Simulation summary

LAK predicts that HfN in P63/mmc (+2.4% uniaxial strain along [0001]) has a N(E) within ~0.2 eV of E_F of 0.277 states/eV per atom, an energy difference ΔE with respect to the unstrained lattice of 10.11 meV atom⁻¹ and a tension-positive uniaxial stress of 12.12 GPa.
GGA-PBE predicts that CrVBi2 in P-3m1 has a N(E) within ~0.2 eV of E_F of 0.863 states/eV per atom, a Fermi velocity averaged over the Fermi surface of 2.521 10⁵ m/s, a spin polarisation near the Fermi level of 58.01 % and a maximum atom-resolved spin moment of 2.994 Bohr magnetons.
GGA-PBE predicts that PtNi2Fe3 in No. 156 has a N(E) within ~0.2 eV of E_F of 0.795 states/eV per atom, a spin polarisation near the Fermi level of -62.72 % and a maximum atom-resolved spin moment of 2.808 Bohr magnetons.
LAK predicts that WC-type VN in P-6m2 (remark: doubtful) has a N(E) within ~0.2 eV of E_F of 0.096 states/eV per atom.
r²SCAN+rVV10 gives Ge2BiInTe5 in No. 160 a N(E) within ~0.2 eV of E_F of 0.229 states/eV per atom.
GGA-PBE predicts that NbCrN2 in No. 156 has a N(E) within ~0.2 eV of E_F of 0.527 states/eV per atom, a Fermi velocity averaged over the Fermi surface of 3.372 10⁵ m/s, a spin polarisation near the Fermi level of -4.57 %, a polarization-averaged intraband plasma energy of 4.019 eV, a free-carrier plasma energy in the ab plane of 3.809 eV and a free-carrier plasma energy in the c direction of 4.409 eV.
GGA-PBEsol predicts that La2CoCuSb4 in No. 115 has a N(E) within ~0.2 eV of E_F of 0.692 states/eV per atom and a spin polarisation near the Fermi level of -30.69 %.
r²SCAN predicts that Al2B2N3P in No. 8 has a N(E) within ~0.2 eV of E_F of 0.116 states/eV per atom.
SCAN predicts that YVO2Se2 in P-4m2 has a N(E) within ~0.2 eV of E_F of 0.799 states/eV per atom.
r²SCAN predicts that CaPd2P2 in No. 139 has a N(E) within ~0.2 eV of E_F of 0.357 states/eV per atom.
GGA-PBEsol gives IrCo3 in No. 65 a N(E) within ~0.2 eV of E_F of 1.375 states/eV per atom, a Fermi velocity averaged over the Fermi surface of 3.041 10⁵ m/s, a spin polarisation near the Fermi level of -28.99 % and a maximum atom-resolved spin moment of 1.791 Bohr magnetons.
r²SCAN gives GePb2C2Sn in No. 44 a N(E) within ~0.2 eV of E_F of 0.090 states/eV per atom.
revPBE gives Ru2Cu in No. 123 (on the lattice of Al2Cu) a N(E) within ~0.2 eV of E_F of 1.698 states/eV per atom, a Fermi velocity averaged over the Fermi surface of 3.142 10⁵ m/s, a spin polarisation near the Fermi level of 1.52 % and a maximum atom-resolved spin moment of 0.586 Bohr magnetons.
rev-vdW-DF2 predicts that SnWSe4 in No. 10 (at 2 GPa) has a N(E) within ~0.2 eV of E_F of 0.400 states/eV per atom.
GGA-PBEsol gives FeMn3Zn4 in No. 123 (+2% biaxial strain in the (001) plane) a N(E) within ~0.2 eV of E_F of 0.615 states/eV per atom, a spin polarisation near the Fermi level of -40.57 %, a maximum atom-resolved spin moment of 2.762 Bohr magnetons, an energy difference ΔE with respect to the unstrained lattice of 3.057 meV atom⁻¹ and an average in-plane stress (tensile positive) of 1.948 GPa.
RPBE gives alpha-magnesium a N(E) within ~0.2 eV of E_F of 0.439 states/eV per atom, a Fermi velocity averaged over the Fermi surface of 9.159 10⁵ m/s, a polarization-averaged intraband plasma energy of 7.600 eV, a free-carrier plasma energy in the ab plane of 7.402 eV, a free-carrier plasma energy in the c direction of 7.981 eV and a direction-averaged ρλ of 9.684 10⁻¹⁶ Ω m².